Simulation summary

Sc5ZrPt6 (Immm) | r2SCAN meta-GGA | absorption of a small sphere in water (400 to 700 nm): 30 μm²/μm³ | absorption of a small sphere in water (700 to 1350 nm): 5.7 μm²/μm³
triclinic C16H13NO7Zn (P-1) | r2SCAN+rVV10 shifted to the HSE06 gap | onset of direct absorption at 1 per μm: 3.66 eV | calculated onset above band gap: 0.07 eV | onset of direct absorption at 10 per μm: 3.93 eV | direct absorption at 589 nm: 0.00 per μm | efficiency of an ideal solar cell 0.5 μm thick by direct absorption: 0.6 %
hexagonal Ba2Sr3InAl5 (P-6m2) | r2SCAN meta-GGA | unscreened plasma energy of free electrons: 2.26 eV | lowest plasmon: 10.41 eV | sunlight absorbed by an opaque piece: 45 % | daylight through a 10 nm film: 30 % | width of hyperbolic range: 0.00 eV | mean interband ε2 from 800 to 2500 nm: 32
monoclinic SrCa2VF8 (P2/m) | r2SCAN+U | effective density of valence states at 300 K: 5.4e+20 per cm³ | distance to the next valence band of its spin: 0.50 eV
hexagonal Ba4Pt9In13 (P-6m2) | r2SCAN meta-GGA | plasma frequency: 3.35 eV | rms Fermi velocity: 4.78 ×10⁵ m/s | resistivity times mean free path: 22.4 ×10⁻¹⁶ Ω m² | lowest plasma frequency: 1.93 eV | highest plasma frequency: 5.12 eV | resistivity times mean free path along best axis: 10.0 ×10⁻¹⁶ Ω m²
orthorhombic Nb12VSn3 (Pmmm) | r2SCAN meta-GGA | bulk modulus: 171 GPa
orthorhombic Na3Sr2YbSb2As (Amm2) | r2SCAN+rVV10 | volume: 28.7 Å³ per atom
Ca12Bi4N3Se (Im-3m) | r2SCAN+rVV10 | mean Bader charge (Ca): 1.36 e | mean Bader charge (Bi): -2.14 e | mean Bader charge (N): -2.07 e | mean Bader charge (Se): -1.57 e
cubic Fe2GaSi (Pm-3m) | r2SCAN with spin–orbit coupling | spin magnetisation: 0.08 T
monoclinic Tl2PbGe2S6 (C2/c) | r2SCAN+rVV10 | mean Bader basin volume (Tl): 31.2 Å³ | mean Bader basin volume (Pb): 24.3 Å³ | mean Bader basin volume (Ge): 12.3 Å³ | mean Bader basin volume (S): 29.2 Å³
tetragonal La2IrPdZn (P4/nmm) | r2SCAN meta-GGA | energy of formation: -0.71 eV per atom
triclinic C24H26Br2Si2 (P-1) | r2SCAN+rVV10 shifted to the HSE06 gap | refractive index at 589 nm (at 28° from b): 1.63 | refractive index at 589 nm (at 43° from a): 2.00 | refractive index at 589 nm (at 28° from c): 2.14